Computed values

Formula & System & Method & Remark & Result \\
\hline
bare Co(0001) following chlorine adsorption, 4.8 × 10¹⁴ cm⁻² Cl added & reaction 1/2 Cl2(g) → Cl(surface), 0.63 nm² cell & r2SCAN+rVV10 & this method missed its lab check & mean reaction energy between zero coverage and this coverage -2.67 eV; mean ΔE_rxn from 1.6 nm⁻² up to this coverage -2.65 eV \\
GaN (0001) face bearing H2O on one in four first-layer Ga atoms and OH on all the others, once Br has displaced 8.6 OH/nm² & reaction OH(surface) + 1/2 Br2(g) → Br(surface) + 1/2 O2(g) + 1/2 H2(g), 1.05 nm² cell & rev-vdW-DF2//r2SCAN+rVV10 & not checked against measurements; a rebuilt layer, which a real surface needn't reach; the polar slab has an unscreened field; the starting surface has a lower form & mean reaction energy between zero coverage and this coverage 1.66 eV \\
bare Au(111) following chlorine adsorption, 13.7 × 10¹⁴ cm⁻² Cl added & reaction HCl(g) → Cl(surface) + 1/2 H2(g), 0.87 nm² cell & r2SCAN+rVV10 & this method missed its lab check; a rebuilt layer, which a real surface needn't reach & mean reaction energy between zero coverage and this coverage 0.07 eV \\
oxygen-modified NiSi(010) (initially bare, 10.6 adsorbed O/nm², Pnma indexing with b as the smallest lattice constant) & reaction O(g) → O(surface), 1.13 nm² cell & rev-vdW-DF2//r2SCAN+rVV10 & not checked against measurements; a rebuilt layer, which a real surface needn't reach; the starting surface has a lower form & mean reaction energy between zero coverage and this coverage -6.97 eV \\
bare Nb(110) following nitrogen adsorption, 19.6 × 10¹⁴ cm⁻² N added & reaction 1/2 N2(g) → N(surface), 0.92 nm² cell & rev-vdW-DF2//r2SCAN+rVV10 & r2SCAN+rVV10 missed its lab check & mean reaction energy between zero coverage and this coverage -2.49 eV; mean ΔE_rxn from 13.0 nm⁻² up to this coverage -2.22 eV \\
hydroxylated monoclinic ZrO2 (001) slab, 7.5 bridging OH per nm², 0.9 OH per nm² replaced by Cl & reaction OH(surface) + HCl(g) → Cl(surface) + H2O(g), 1.07 nm² cell & rev-vdW-DF2//r2SCAN+rVV10 & not checked against measurements & mean reaction energy between zero coverage and this coverage 0.00 eV \\
initially bare Cu(100), after adsorbing 11.8 F per nm² & reaction F(g) → F(surface), 1.01 nm² cell & RPBE//r2SCAN+rVV10 & r2SCAN+rVV10 missed its lab check; a rebuilt layer, which a real surface needn't reach & mean reaction energy between zero coverage and this coverage -3.37 eV \\
initially bare Pd(111), after adsorbing 1.3 Br per nm² & reaction HBr(g) → Br(surface) + 1/2 H2(g), 0.79 nm² cell & rev-vdW-DF2//r2SCAN+rVV10 & r2SCAN+rVV10 missed its lab check; its electronic state is in doubt; r2SCAN+rVV10's magnetism here may be an artefact & mean reaction energy between zero coverage and this coverage -1.44 eV \\
initially bare rutile SnO2(110), after replacing 2.3 O per nm² by S & reaction O(surface) + H2S(g) → S(surface) + H2O(g), 1.29 nm² cell & (RPA+rSE)@PBEsol//r2SCAN+rVV10 & not checked against measurements; sensitive to the slab's thickness & mean reaction energy between zero coverage and this coverage -0.36 eV \\
N adsorbed on clean RuAl(110), coverage 8.0 nm⁻² & reaction 1/2 N2(g) → N(surface), 1.00 nm² cell & r2SCAN+rVV10 & this method missed its lab check; a rebuilt layer, which a real surface needn't reach; r2SCAN+rVV10's magnetism here may be an artefact & mean ΔE_rxn from 4.0 nm⁻² up to this coverage -0.15 eV \\
hexagonal La2O3(0001) + 0.8 HCl/nm² (adsorbed on the bare surface) & reaction HCl(g) → HCl(surface, split or whole), 1.20 nm² cell & HSE06//r2SCAN+rVV10 & not checked against measurements & mean reaction energy between zero coverage and this coverage -1.81 eV \\
Si0.5Ge0.5(100) p(2×2) buckled-dimer surface with 4.9 Cl atoms nm⁻² adsorbed on the initially clean surface & reaction Cl(g) → Cl(surface), 1.23 nm² cell & RPBE//r2SCAN+rVV10 & r2SCAN+rVV10 missed its lab check on metals; one random arrangement of the alloy & mean reaction energy between zero coverage and this coverage -3.35 eV \\